Task: estimate the B3LYP-D4/C-PCM with no outer waters result for aqueous C4H3O4⁻ (singlet, protonated at carboxyl O; ligand, in any protonation state: maleate).
Answer: O-H bond length of the most positive H 0.976 Å and zero-point energy 181.4 kJ/mol

Task: estimate the B3LYP-D4/C-PCM with no outer waters result for the aqueous [Y(H2O)8]³⁺ ion (square antiprismatic, singlet).
Answer: O-H bond length of the most positive H 0.971 Å, zero-point energy 503.0 kJ/mol and coordination number of Y 8

Q: What does B3LYP-D4/C-PCM with no outer waters give for [In(CH3N5)(OH)2(H2O)3]⁺ dissolved in water (distorted octahedral, singlet, ligand bound by 1 ring N, protonated at ring N; ligand, in any protonation state: 5-aminotetrazolate)?
A: The O-H bond length of the most positive H is 0.973 Å, the zero-point energy is 430.6 kJ/mol and the coordination number of In is 6.

Q: What does B3LYP-D4/C-PCM with no outer waters give for [VO2(C2H4O2)(H2O)3]⁺ dissolved in water (distorted octahedral, singlet, ligand bound by 1 carboxyl O, protonated at carboxyl O; ligand, in any protonation state: acetate)?
A: The O-H bond length of the most positive H is 0.973 Å, the zero-point energy is 379.8 kJ/mol and the coordination number of V is 6.